Calculated properties

* Na3PS4 [#31]: DFT-HSE06 formation energy -1.0 eV/atom
* Sc2InY2N5 [#107]: DFT-r2SCAN calculated band gap 0.7 eV